[HISS] O vacancy near the SiO2/Si0.75Ge0.25(110) interface, Si0.75Ge0.25 coherently strained to Si, at a depth of 0.3 Å in amorphous SiO2 from interface 1 (remark: one site in one model; one charge is only metastable; includes a wider rearrangement of the stack; the same calculation in HSE06 missed its lab check): energy of the 0/-1 transition level relative to the valence-band edge of Si0.75Ge0.25 = 2.86 eV, energy of the 0/-2 transition level relative to the valence-band edge of Si0.75Ge0.25 = 2.08 eV, energy of the -1/-2 transition level relative to the valence-band edge of Si0.75Ge0.25 = 1.31 eV